Relaxed structures from a DFT study of CO2 adsorbed on Al/Co-terminated CoAl(110) precovered with 6.6 CO per nm²

They can include metastable forms and reference structures, such as a clean host or a free molecule. Learned potentials proposed many of the starting structures, and made any amorphous part.

A slab (Al32C7Co32O8), relaxed in rev-vdW-DF2 with the first 32 atoms held:
79
Lattice="9.8332 0 0 -3.2777 9.2708 0 0 0 22.5" pbc="T T F"
Al 0 0 6
Co 2.458 0 6
Al 4.917 0 6
Co 7.375 0 6
Co -0.819 2.318 6
Al 1.639 2.318 6
Co 4.097 2.318 6
Al 6.555 2.318 6
Al -1.639 4.635 6
Co 0.819 4.635 6
Al 3.278 4.635 6
Co 5.736 4.635 6
Co -2.458 6.953 6
Al 0 6.953 6
Co 2.458 6.953 6
Al 4.917 6.953 6
Co 0.819 1.159 8.007
Al 3.278 1.159 8.007
Co 5.736 1.159 8.007
Al 8.194 1.159 8.007
Al 0 3.477 8.007
Co 2.458 3.477 8.007
Al 4.917 3.477 8.007
Co 7.375 3.477 8.007
Co -0.819 5.794 8.007
Al 1.639 5.794 8.007
Co 4.097 5.794 8.007
Al 6.555 5.794 8.007
Al -1.639 8.112 8.007
Co 0.819 8.112 8.007
Al 3.278 8.112 8.007
Co 5.736 8.112 8.007
Co 2.454 0 10.02
Al 4.911 0.005 10.009
Co 7.334 0 10.044
Co -0.818 2.312 10.019
Al 1.636 2.314 10.01
Co 4.093 2.326 10.023
Al 6.553 2.321 10
Al -1.633 4.632 10.009
Co 0.826 4.636 10.023
Al 3.278 4.637 9.98
Co 5.767 4.636 10.023
Co -2.445 6.916 10.043
Al 0.003 6.952 10
Co 2.448 6.982 10.022
Al 4.924 6.963 9.976
Al 6.548 9.26 9.986
Co 4.142 5.863 11.892
Co 5.731 8.105 11.883
Al 8.183 1.147 12.013
Al 3.253 1.177 12.018
Al 0.025 3.463 12.018
Al 4.914 3.532 12.021
Al 1.686 5.81 12.021
Al -1.643 8.1 12.013
Co 0.789 1.116 12.067
Co 5.707 1.189 12.051
Co 2.471 3.498 12.061
Co 7.397 3.462 12.051
Co -0.791 5.781 12.051
Co 0.804 8.127 12.051
Al 6.598 5.752 12.307
Al 3.225 8.146 12.311
C 4.778 6.768 13.442
C 0.678 0.949 13.801
C 5.568 1.312 13.791
C 7.545 3.35 13.791
C 2.555 3.63 13.798
C -0.707 5.732 13.798
C 0.727 8.188 13.798
O 5.945 6.444 13.96
O 4.069 7.743 13.972
O 5.456 1.409 14.939
O 7.657 3.264 14.94
O 0.619 0.858 14.954
O 2.601 3.704 14.954
O -0.648 5.694 14.953
O 0.676 8.232 14.953

A slab (Al32C7Co32O8), relaxed in rev-vdW-DF2 with the first 32 atoms held:
79
Lattice="9.8332 0 0 -3.2777 9.2708 0 0 0 22.5" pbc="T T F"
Al 0 0 6
Co 2.458 0 6
Al 4.917 0 6
Co 7.375 0 6
Co -0.819 2.318 6
Al 1.639 2.318 6
Co 4.097 2.318 6
Al 6.555 2.318 6
Al -1.639 4.635 6
Co 0.819 4.635 6
Al 3.278 4.635 6
Co 5.736 4.635 6
Co -2.458 6.953 6
Al 0 6.953 6
Co 2.458 6.953 6
Al 4.917 6.953 6
Co 0.819 1.159 8.007
Al 3.278 1.159 8.007
Co 5.736 1.159 8.007
Al 8.194 1.159 8.007
Al 0 3.477 8.007
Co 2.458 3.477 8.007
Al 4.917 3.477 8.007
Co 7.375 3.477 8.007
Co -0.819 5.794 8.007
Al 1.639 5.794 8.007
Co 4.097 5.794 8.007
Al 6.555 5.794 8.007
Al -1.639 8.112 8.007
Co 0.819 8.112 8.007
Al 3.278 8.112 8.007
Co 5.736 8.112 8.007
Co 2.442 0.009 10.023
Co 7.367 0.007 10.014
Al 9.825 0.014 10.003
Al 1.632 2.322 10.005
Co 4.093 2.306 10.029
Al 6.546 2.318 10.011
Co 9.006 2.335 10.025
Al -1.643 4.644 9.998
Co 0.843 4.639 10.031
Al 3.288 4.627 10.002
Co 5.739 4.637 10.024
Co 2.472 6.924 10.031
Al 0.002 6.955 9.993
Al 4.919 6.956 9.992
Co 7.357 6.969 10
Al 1.623 9.25 10.017
Al 3.258 1.124 12.049
Al 8.165 1.183 12.022
Al 4.927 3.468 12.027
Al -0.02 3.553 12.037
Co 4.13 5.798 12.031
Al 6.578 5.812 12.039
Co -0.847 5.891 11.959
Co 0.716 8.081 11.961
Al 3.273 8.119 11.993
Co 5.715 8.135 12.046
Co 5.705 1.125 12.072
Co 0.777 1.203 12.062
Co 2.47 3.457 12.052
Co 7.369 3.493 12.067
Al 1.701 5.757 12.126
Al -1.694 8.142 12.068
O 1.133 6.809 13.55
C -0.205 6.3 13.72
C 5.588 0.903 13.8
C 0.644 1.313 13.806
C 2.581 3.387 13.798
C 7.415 3.547 13.813
C 4.145 5.778 13.782
C 5.716 8.145 13.797
O -0.703 6.237 14.81
O 5.524 0.774 14.949
O 2.667 3.327 14.95
O 4.159 5.762 14.938
O 0.533 1.401 14.954
O 7.434 3.559 14.969
O 5.716 8.157 14.953

A slab (Al32C7Co32O8), relaxed in rev-vdW-DF2 with the first 32 atoms held:
79
Lattice="9.8332 0 0 -3.2777 9.2708 0 0 0 22.5" pbc="T T F"
Al 0 0 6
Co 2.458 0 6
Al 4.917 0 6
Co 7.375 0 6
Co -0.819 2.318 6
Al 1.639 2.318 6
Co 4.097 2.318 6
Al 6.555 2.318 6
Al -1.639 4.635 6
Co 0.819 4.635 6
Al 3.278 4.635 6
Co 5.736 4.635 6
Co -2.458 6.953 6
Al 0 6.953 6
Co 2.458 6.953 6
Al 4.917 6.953 6
Co 0.819 1.159 8.007
Al 3.278 1.159 8.007
Co 5.736 1.159 8.007
Al 8.194 1.159 8.007
Al 0 3.477 8.007
Co 2.458 3.477 8.007
Al 4.917 3.477 8.007
Co 7.375 3.477 8.007
Co -0.819 5.794 8.007
Al 1.639 5.794 8.007
Co 4.097 5.794 8.007
Al 6.555 5.794 8.007
Al -1.639 8.112 8.007
Co 0.819 8.112 8.007
Al 3.278 8.112 8.007
Co 5.736 8.112 8.007
Co 2.439 0.004 10.025
Co 7.365 0.009 10.013
Al 9.823 0.023 10.008
Al 1.629 2.322 10.013
Co 4.098 2.292 10.013
Al 6.549 2.314 10.002
Al 3.291 4.618 9.987
Co 5.737 4.641 10.015
Al 8.192 4.635 10.002
Co 2.482 6.93 10.016
Al 0.011 6.959 9.982
Al 4.926 6.963 9.987
Co 7.354 6.98 9.992
Al 1.619 9.242 10.021
Co -0.818 2.347 10.055
Co 0.831 4.622 10.072
Co -0.905 5.899 11.89
Al 3.266 1.109 12.039
Al 8.163 1.196 12.029
Co 2.513 3.436 12.016
Al 4.923 3.458 12.001
Co 7.334 3.487 12.043
Al 1.779 5.777 12.036
Co 4.153 5.804 12.022
Al 6.572 5.823 12.04
Co 0.718 8.046 11.988
Al 3.272 8.124 11.986
Co 5.702 8.154 12.043
Co 5.702 1.111 12.068
Co 0.78 1.219 12.078
Al -1.699 8.14 12.086
Al -0.032 3.553 12.319
C 0.015 5.614 13.448
O 1.022 6.511 13.635
C 5.572 0.882 13.791
C 0.768 1.256 13.828
C 2.714 3.324 13.752
C 7.218 3.579 13.782
C 4.16 5.783 13.773
C 5.64 8.212 13.789
O 0.086 4.488 14.065
O 5.501 0.744 14.94
O 2.88 3.224 14.893
O 7.105 3.627 14.934
O 4.172 5.771 14.929
O 5.586 8.26 14.944
O 0.747 1.284 14.984

A slab (Al32C6Co32O6), relaxed in rev-vdW-DF2 with the first 32 atoms held:
76
Lattice="9.8332 0 0 -3.2777 9.2708 0 0 0 22.5" pbc="T T F"
Al 0 0 6
Co 2.458 0 6
Al 4.917 0 6
Co 7.375 0 6
Co -0.819 2.318 6
Al 1.639 2.318 6
Co 4.097 2.318 6
Al 6.555 2.318 6
Al -1.639 4.635 6
Co 0.819 4.635 6
Al 3.278 4.635 6
Co 5.736 4.635 6
Co -2.458 6.953 6
Al 0 6.953 6
Co 2.458 6.953 6
Al 4.917 6.953 6
Co 0.819 1.159 8.007
Al 3.278 1.159 8.007
Co 5.736 1.159 8.007
Al 8.194 1.159 8.007
Al 0 3.477 8.007
Co 2.458 3.477 8.007
Al 4.917 3.477 8.007
Co 7.375 3.477 8.007
Co -0.819 5.794 8.007
Al 1.639 5.794 8.007
Co 4.097 5.794 8.007
Al 6.555 5.794 8.007
Al -1.639 8.112 8.007
Co 0.819 8.112 8.007
Al 3.278 8.112 8.007
Co 5.736 8.112 8.007
Co 2.446 -0.001 10.022
Al 4.909 0.005 10.012
Co 7.343 0.012 10.009
Al 1.639 2.318 10.012
Co 4.095 2.329 10.023
Al 6.555 2.318 10.007
Co 9.016 2.307 10.023
Al -1.631 4.63 10.012
Co 0.832 4.636 10.022
Co 5.768 4.623 10.009
Al 3.292 4.656 10.007
Co -2.435 6.926 10.01
Al 0 6.953 10.007
Co 2.435 6.981 10.01
Al 4.917 6.953 9.999
Al 6.541 9.251 10.007
Co 4.121 5.826 11.923
Co 5.712 8.08 11.923
Al 8.186 1.117 12.038
Al 3.257 1.177 12.019
Al 0.021 3.458 12.019
Al 4.926 3.518 12.037
Al 1.679 5.82 12.036
Al -1.68 8.086 12.036
Co 0.8 1.13 12.072
Co 5.717 1.17 12.06
Co 2.478 3.506 12.071
Co 7.393 3.464 12.06
Co -0.792 5.775 12.06
Al 6.533 5.813 12.129
Co 0.791 8.13 12.061
Al 3.3 8.093 12.129
C 0.697 0.982 13.803
C 5.676 1.19 13.808
C 7.434 3.44 13.808
C 2.586 3.659 13.802
C -0.629 5.675 13.799
C 0.625 8.229 13.799
O -0.497 5.598 14.947
O 0.491 8.306 14.947
O 0.642 0.905 14.959
O 5.648 1.205 14.965
O 7.461 3.424 14.965
O 2.644 3.74 14.958
